- Ba4InO (I41/a), (001) surface, 9.0 Å film: r2SCAN mean distance to the nearest neighbour 2.697 Å, distance between the film's outermost nuclei 7.392 Å, shortest distance between two atoms 2.481 Å
- Ag5 Sc4 Zr1 (110) (P4/mmm), 4.7 Å thick film: r2SCAN mean distance to the nearest neighbour 2.792 Å, distance between the film's outermost nuclei 2.485 Å, shortest distance between two atoms 2.782 Å
- Mo3 S10 W2 (Cm), freestanding sheet, 1L: r2SCAN+D3(BJ) mean distance to the nearest neighbour 2.402 Å, height between the outermost atoms 3.120 Å, lattice constant a 3.172 Å, lattice constant b 27.47 Å
- Ag1 Co2 Cu1 (11-20) (R3m), 5.2 Å thick film: r2SCAN mean distance to the nearest neighbour 2.418 Å, distance between the film's outermost nuclei 4.425 Å, shortest distance between two atoms 2.292 Å
- WReSe4 (Pmmn), sheet, 2 layers: r2SCAN+D3(BJ) mean distance to the nearest neighbour 2.504 Å, height between the outermost atoms 10.06 Å, mean spacing of the layers 6.548 Å
- Ag1 O2 Tl1 (11-20) (R-3m), 12.0 Å thick film: r2SCAN mean distance to the nearest neighbour 2.102 Å, distance between the film's outermost nuclei 10.26 Å, shortest distance between two atoms 2.053 Å
- Bi1 Ca2 Pd2 (100) (C2/c), 14.6 Å thick film: r2SCAN mean distance to the nearest neighbour 2.789 Å, distance between the film's outermost nuclei 12.66 Å, shortest distance between two atoms 2.678 Å
- Ag6 Ca1 Y2 (10-10) (P6/mmm), 14.0 Å thick film: r2SCAN mean distance to the nearest neighbour 2.876 Å, distance between the film's outermost nuclei 12.00 Å, shortest distance between two atoms 2.707 Å
- SrNiO3 (P63mc), (10-10) surface, 4.6 Å film: HSE06 mean distance to the nearest neighbour 1.982 Å, distance between the film's outermost nuclei 2.839 Å, shortest distance between two atoms 1.853 Å
- Ag1 Al1 Au4 Mg2 (11-20) (R-3m), 9.1 Å thick film: r2SCAN mean distance to the nearest neighbour 2.682 Å, distance between the film's outermost nuclei 7.135 Å, shortest distance between two atoms 2.566 Å
- Mg1 Zn2 Zr1 (110) (Fm-3m), 20.7 Å thick film: r2SCAN mean distance to the nearest neighbour 2.796 Å, distance between the film's outermost nuclei 18.90 Å, shortest distance between two atoms 2.721 Å
- Cd1 Cu2 Ge1 S3 Se1 (010) (Cm), 7.8 Å thick film: HSE06 mean distance to the nearest neighbour 2.263 Å, distance between the film's outermost nuclei 8.010 Å, shortest distance between two atoms 2.146 Å
- Mg2 Rh1 Sr1 (11-20) (R3m), 9.2 Å thick film: r2SCAN mean distance to the nearest neighbour 2.721 Å, distance between the film's outermost nuclei 7.131 Å, shortest distance between two atoms 2.535 Å
- Fe3 Pd5 (110) (P4/mmm), 5.7 Å thick film: PBEsol mean distance to the nearest neighbour 2.549 Å, distance between the film's outermost nuclei 3.883 Å, shortest distance between two atoms 2.506 Å
- In3PAs2 (Imm2), (100) surface, 8.5 Å film: r2SCAN mean distance to the nearest neighbour 2.566 Å, distance between the film's outermost nuclei 7.018 Å, shortest distance between two atoms 2.522 Å
- GaAlPSb (Cm), (010) surface, 10.2 Å film: HSE06 mean distance to the nearest neighbour 2.422 Å, distance between the film's outermost nuclei 9.042 Å, shortest distance between two atoms 2.299 Å